First-principles data

With one-shot HSE06 on r²SCAN+rVV10 orbitals and geometries, we obtain for a substrate-free TiO₂ film (tetragonal rutile, P42/mnm) with (101) orientation and 5 layers of cations (unpassivated) (remark: not checked against measurements; one-shot gaps come out too wide in this compound; the k-mesh can miss a band edge) an average bulk-based EA of the two surfaces of 3.67 eV. Calculations on a free-standing 0.59 nm diameter [100] nanowire of IrAl in Pm-3m (6 atoms per repeat, as Al3Ir3) with RPBE on rescaled r²SCAN geometries (remark: not checked against measurements) yield a formation energy per atom relative to the parent bulk crystal at 0 K of 1.356 eV atom⁻¹ and an energy relative to bulk, normalised to the nominal surface area (T = 0 K) of 2.31 J/m2. With RPBE at r²SCAN's lattice, we obtain for C on Si's site next to C on Si's site in α-quartz SiO2 in P3221 (charge +1, C1 symmetry) a defect bond length d_C-O (shortest) of 1.212 Å and an average C–O bond length (3 bonds) for the defect C atom farther from its nearest O of 1.292 Å. Calculations on an O vacancy near the interface of HfO2 on Ge(001) (5.8 Å into the amorphous HfO2 from interface 2, the lower (001) face of Ge against HfO2, at a site bonded to 4 Hf, Fermi level at the VBM of Ge, against O2 molecules) with DFT (r2SCAN) (remark: one site in one model; includes a wider rearrangement of the stack; not converged with the cell's size; an unsure charge correction; a lower structure may be missing; not checked against measurements) yield a formation energy of the defect with charge q = +2 of 1.19 eV. With r²SCAN+rVV10//rev-vdW-DF2, we obtain for *AlH₂Cl → *AlHCl + *H on Al₃Ta(110) (Al-terminated) (remark: this method puts whole depositions too far uphill) an energy of reaction with all species adsorbed separately of 0.77 eV. With scalar-relativistic r²SCAN, we obtain for the In + Au system (two neutral atoms in free space) (lowest electronic state found, classical scattering, repulsive part of the potential, vs. center-of-mass energy) (remark: not checked against measurements) a transport cross-section σ_tr at E = 100 eV of 5.75 Å², a transport cross-section σ_tr at E = 300 eV of 3.78 Å², a transport cross-section σ_tr at E = 1000 eV of 2.17 Å² and a transport cross-section σ_tr at E = 3000 eV of 1.22 Å². Calculations on the reaction Zr-O + NH3 → Zr-NH2 + H-O of one molecule with one Zr-O bond in ZrO₂ in non-crystalline form (scission of a representative 2.05 Å bond, with 7 O around the attacked zirconium and 3 Zr around the leaving oxygen, whose other bonds lie 98° and 140° from it) with transition-state theory on r²SCAN+rVV10 (remark: not checked against measurements; a learned potential made the glass; other bonds change too; may be several orders of magnitude too high; the search is unsure in glasses with a metal; includes the molecule's move from another atom, where it may react more easily; the attacked bond doesn't fully break; no tunnelling or back reaction) yield a lg k at 25 °C (rate constant k in s⁻¹, reactant molecule already beside the bond) of -4.0. With rev-vdW-DF2, we obtain for RhO(EtCp) adsorbed on Rh(211) (remark: a bond is so stretched that an adsorbate may be little more than its pieces) a shortest bond between an Rh atom of the adsorbate and an Rh atom of the surface of 2.59 Å, a nearest surface Rh distance from adsorbate C of 2.15 Å, a nearest surface Rh distance from adsorbate O of 2.00 Å, a longest C–C bond in the adsorbed species of 1.53 Å and a rhodium–oxygen bond length in the adsorbate of 1.99 Å. Calculations on O-site C (CO) in magnesia (charge +3, spin 1/2, about Cs symmetry, nucleus: O with 6 Mg at 1.90 to 2.20 Å, 3.09 Å from the atom with the most spin, mean of 2 alike) with PBEsol on HSE06 geometries (remark: this charge is never the stable one) yield an isotropic hyperfine parameter a for ¹⁷O of -2.43 MHz, a ¹⁷O anisotropic hfi parameter (A∥ − a)/2 of -1.57 MHz, a quadrupolar coupling constant χ of oxygen-17 of 0.67 MHz and a N↑ − N↓ in the atom's Voronoi cell of 0.009 electrons. Calculations on an In atom (neighbours O at 2.04, 2.05, 2.05 and 2.15 Å; nearest metal Ga at 3.10 Å; 4.89 Å from the defect) at an O vacancy (charge +1; the missing O was bonded to 1 In and 2 Ga; nearest metals In at 1.9 Å, Ga at 1.9 Å, Ga at 2.3 Å, Ga at 3.1 Å and Ga at 3.7 Å) in amorphous indium gallium oxide with an atomic In:Ga ratio of 1:2 with LAK on r²SCAN geometries (remark: not checked against measurements; a learned potential made the glass; the isotropic part lacks core polarization; this form is never the stable one in HSE06) yield an isotropic hyperfine parameter a for In-115 of 81.0 MHz, a smallest-magnitude eigenvalue of the In-115 hyperfine matrix of 79.0 MHz, an intermediate-magnitude principal value of the ¹¹⁵In hyperfine tensor of 79.0 MHz and a largest-magnitude principal value of the ¹¹⁵In hyperfine tensor of 84.0 MHz. With PBEsol on r²SCAN geometries, we obtain for glide on (111) with slip vector 1/2[1-10] in boron nitride in F-43m (shuffle plane, n-type with a carrier density of 2×10²⁰ cm⁻³) (remark: not checked against measurements) an unstable stacking energy, atoms relaxed only perpendicular to the fault plane of 6996 mJ/m². Calculations on an inhibitor layer of aniline (bound by aniline → aniline*) on amorphous HfO2 with 6.7 F per nm² (1.19 nm² cell, 0.8 molecules per nm²) with transition-state theory on ωB97M-V//r²SCAN+rVV10 (remark: r2SCAN+rVV10 missed its lab check on layers' densities and losses; one patch of a glass that a learned potential made; the slab has a lower form) yield a log10 of the rate coefficient for molecular desorption in s⁻¹ at 150 °C of 0.5, a log10 of the rate coefficient for molecular desorption in s⁻¹ at 250 °C of 3.8, a log10 of the rate coefficient for molecular desorption in s⁻¹ at 350 °C of 6.0 and a log10 of the rate coefficient for molecular desorption in s⁻¹ at 450 °C of 7.6. Calculations on the gas-phase dissociative ionization e⁻ + Ta(GeH3)Cl4 → Ta(GeH3)Cl3 + Cl⁺ + 2 e⁻ with PBE0-D3(BJ)//ωB97X-D3(BJ) (remark: not checked against measurements) yield a thermochemical threshold at 0 K of 16.84 eV. With DFT (LDA), we obtain for Be-substituted ZnO in the zinc blende structure, with a Be cation site fraction of 33.3% (fully relaxed Zn₃₂Be₁₆O₄₈ supercell, one special quasi-random structure) (remark: not checked against measurements) an energy relative to the wurtzite phase of -3.1 meV per formula unit. With PBEsol ΔSCF on HSE06 geometries, we obtain for an Al atom (bonded to 4 O at 1.73 to 1.80 Å; 2.4 Å from the defect's centre; 0.9 Å into the amorphous Al2O3 from the interface) at interstitial H (charge +1; 0.4 Å into the amorphous Al2O3 from the interface) in a stack of a-Al₂O₃/a-SiO₂ stack (remark: atoms' shifts narrowly missed their lab check; one small model of the interface; the frozen core made Al's shifts 12% off in test molecules) an Al 2p core-level shift with respect to the mean binding energy in the interior of a-Al₂O₃ without the defect of 1.07 eV, an initial-state (IS) core-level shift ΔE_IS of Al 2p, with the mean binding energy inside the defect-free amorphous Al₂O₃ taken as zero of 0.88 eV and an Al 2p binding energy shift arising from final-state effects, relative to the average line inside the amorphous Al₂O₃ in the absence of the defect of 0.19 eV. With HSE06 ΔSCF, we obtain for a Zn atom (bonded to 4 O at 1.93 to 2.13 Å; 4.1 Å from the defect's centre; 3.2 Å into the amorphous InGaZnO4 from the interface) at a Ga vacancy with added H (charge 0; 2.8 Å into the amorphous InGaZnO4 from the interface) in a stack of a-SiO₂/a-InGaZnO₄ stack (remark: atoms' shifts narrowly missed their lab check; one small model of the interface; includes a wider rearrangement of the stack) a change in the same atom's Zn 2p binding energy on introducing the defect of 0.00 eV. Calculations on the second intermediate in the aqueous cleavage of the Ge-Cl bond of Ge(OH)3-Cl by H3PO4 (3 further explicit waters, etchant at 1 mol/L, associative path; at this point: adduct) with ωB97M-V/SMD//B3LYP-D4 yield a WBI(Ge–Cl_leaving) of 0.61, an IAO-derived charge of the germanium center of 1.63 e and a q_IAO(leaving Cl) of -0.47 e. Calculations on near-interfacial V_O defect with one N atom added, a-Al₂O₃ on a-InGaZnO₄ (0.2 Å from interface 1 on the amorphous InGaZnO₄ side) with hybrid DFT (HSE06) (remark: one site in one model; this method missed its lab check) yield a Fermi-contact term A_iso for N-14, atom of highest spin density, q = 0 of 27.7 MHz. Calculations on polar orthorhombic (Pca21) ZrO₂ with Ta on 3.12% of the cation sites and N on 1.56% of the anion sites (stress-free, one Zr₃₁TaO₆₃N SQS, monodomain, 1 = long axis, 3 = polarization direction with fluorite as the nonpolar reference) with r²SCAN+rVV10 (remark: not checked against measurements) yield a stress-form piezoelectric constant (e33) of -1.62 C/m², a stress-form piezoelectric constant (e31) of -1.81 C/m², a stress-form piezoelectric constant (e32) of -1.95 C/m², a stress-form piezoelectric constant (e15) of -0.29 C/m² and a stress-form piezoelectric constant (e24) of 0.75 C/m². With transition-state theory on r²SCAN+rVV10, we obtain for the reaction Hf(NEtMe)4 → Hf(NEtMe)3* + NEtMe* (Hf(NEtMe)4 = tetrakis(ethylmethylamido)hafnium) at a full inhibitor layer of ethanol (bound by EtOH → C2H5O* + ½ H2; 4.7 per nm²), less one molecule per cell, on bare copper(111) (at a gas pressure of 10 Pa, in a 1.48 nm² simulation cell) (remark: not checked against measurements; from a constrained structure, not a true saddle; the inhibitors move aside, over an unknown barrier; with estimated vibrations) an Arrhenius parameter E_a for the rate constant from the adsorbed state at 250 °C of 0.62 eV, a log10 of the pre-exponential factor for the reaction from the adsorbed state in s⁻¹ at 250 °C of 10.9, a lg(k/s⁻¹) for the reaction starting from the adsorbed state, 250 °C of 4.9 and a log₁₀ of the forward reaction rate per surface site (s⁻¹) at 250 °C, back reaction ignored of -3.3. Calculations on the gas-phase oxidative addition Ru(PhEt) + H2 → RuH2(PhEt) (PhEt: ethylbenzene) with r²SCAN-D4 on a saddle from the learned potential OrbMol-v2 (remark: not checked against measurements; DFT didn't confirm this saddle) yield a transition-state electronic energy relative to the separated reactants (triplet path, step 1 of 2) of -5.1 kJ/mol. Calculations on an excess hydrogen atom in a-Ta₃₆Si₁₄N₅₀ (avg. over cells, w/o ZPE) with DFT (r2SCAN) (remark: not checked against measurements; a cell of the glass isn't fully settled; for H in metallic glasses such barriers are mostly above the measured ones; a learned potential made the glass) yield an activation energy for permeation per atom relative to H₂ gas of 1.21 eV and a diffusivity activation energy (E_a) of 1.76 eV. Calculations on the reaction ZrCl3* + F* + SiCl4(g) → ZrCl4* + SiFCl3(g) at a top Zr atom (originally bonded to 6 F) on ZrF₄(100) in the β phase (1.54 nm² supercell) with RPBE//r²SCAN+rVV10 (remark: not checked against measurements; a state may be metastable) yield a ΔE of ligand uptake of 0.45 eV. With rev-vdW-DF2, we obtain for an adlayer of ScCp on Al/Sc-terminated Al3Sc(111) (1.16 nm² cell) an eΦ at an adsorbate coverage of 3.4 per nm² of 3.42 eV, a mean Bader partial charge summed over each adsorbate, at 3.4 adsorbates per square nanometer of 0.61 e, an eΦ at an adsorbate coverage of 4.3 per nm² of 3.10 eV, a mean Bader partial charge summed over each adsorbate, at 4.3 adsorbates per square nanometer of 0.42 e, an eΦ at an adsorbate coverage of 5.2 per nm² of 3.31 eV and a mean Bader partial charge summed over each adsorbate, at 5.2 adsorbates per square nanometer of 0.52 e. With rev-vdW-DF2, we obtain for Nb on W's site in free-standing monolayer 2H-WS2 (remark: not checked against measurements) a neutral formation energy from bcc Nb and bcc W of -0.48 eV. Calculations on low-density amorphous InGaZnO₄ (5.24 g/cm³) with an O vacancy (averaged across sites) with r²SCAN + transition-state theory (remark: a learned potential made the glass; not checked against measurements) yield a lg(k/s⁻¹) of lowest-barrier vacancy hopping at 100 °C in charge state +2 of 3.8, a lg(k/s⁻¹) of lowest-barrier vacancy hopping at 250 °C in charge state +2 of 6.5 and a lg(k/s⁻¹) of lowest-barrier vacancy hopping at 400 °C in charge state +2 of 7.9. Calculations on O₃ on Ir(111) with 1.9 preadsorbed MeCp ligands per nm² (supercell area of 1.61 nm²) with rev-vdW-DF2 (remark: includes a transfer of charge that depends on the cell, and is probably overstated; an adsorbed state may be short-lived; only a state on top of the layer, and a chemisorbed one may have been missed; it may split as it lands) yield a net QTAIM charge on the adsorbate of -0.55 e, a Δφ on adsorption of 0.78 eV and a highest adsorbate normal-mode frequency (harmonic approximation) of 1009 cm⁻¹. With ωB97M-V//PBE0-D3(BJ), we obtain for the gas-phase reaction Ta(NtBu)(OiPr)3 → Ta(NtBu)H(OiPr)2 + Me2CO (remark: not checked against measurements) an enthalpy change of the reaction at 298 K of 195.8 kJ mol⁻¹, a ΔG_r at 298 K and 1 bar of 134 kJ mol⁻¹, a ΔG_r at 500 K and 1 bar of 90 kJ mol⁻¹ and a ΔG_r at 700 K and 1 bar of 47 kJ mol⁻¹. With ωB97M-V/SMD//B3LYP-D4 with no outer waters, we obtain for [Zn(C₆H₄N₃)(H₂O)₅]⁺ in aqueous solution (octahedral, singlet, ligand bound by 1 ring N; ligand, in any protonation state: benzotriazole) an ε_HOMO of -8.567 eV, an orbital energy of the possibly diffuse LUMO of 0.451 eV, a ΔG_solv (implicit solvent) of -316.9 kJ mol⁻¹ and a dipole moment (origin at the center of mass) of 13.32 D. Calculations on an In atom (neighbours O at 2.05, 2.07 and 2.12 Å; nearest metal Zn at 2.73 Å; 1.63 Å from the defect) with the most spin in its sphere at an O vacancy (charge +1; the missing O was bonded to 1 In and 3 Zn; nearest metals In at 1.6 Å, Zn at 2.0 Å, Zn at 2.2 Å, Zn at 2.6 Å and Zn at 3.0 Å) in non-crystalline In–Ga–Zn oxide with [In]:[Ga]:[Zn] = 5:1:6 with HSE06 on r²SCAN geometries (remark: not checked against measurements; a learned potential made the glass; this method's Ga and In couplings were 30 to 70% too small in two measured radicals; the isotropic part lacks core polarization; this form is never the stable one in HSE06) yield an isotropic hyperfine parameter a for In-115 of 2854 MHz, a smallest-magnitude eigenvalue of the In-115 hyperfine matrix of 2752 MHz, an intermediate-magnitude principal value of the ¹¹⁵In hyperfine tensor of 2757 MHz and a largest-magnitude principal value of the ¹¹⁵In hyperfine tensor of 3053 MHz. With PBEsol ΔSCF on HSE06 geometries, we obtain for an O atom (bonded to 2 Si at 1.62 Å with an angle of 121°; 5.1 Å into the amorphous SiO2 from the interface) in a stack of SiO₂ on strained Si₀.₇₅Ge₀.₂₅(110) lattice-matched in plane to Si (remark: atoms' shifts narrowly missed their lab check; one small model of the interface) an O 1s BE shift (reference: mean peak position inside the amorphous SiO₂ film) of -0.08 eV, an initial-state contribution to the O 1s core-level shift relative to the mean line inside the amorphous SiO₂ of -0.08 eV and a final-state contribution to the O 1s core-level shift relative to the mean line inside the amorphous SiO₂ of 0.00 eV. Calculations on Ru(CH3C(O)CHC(CH2)O)(acac)(CO)2 adsorbed on Ru(10-15) (acac: acetylacetonate) with optB88-vdW//rev-vdW-DF2 (remark: the same calculation in rev-vdW-DF2 missed its lab check) yield a formation energy w.r.t. Ru(s) + CH₄(g) + H₂O(g) + H₂(g) of 9.13 eV.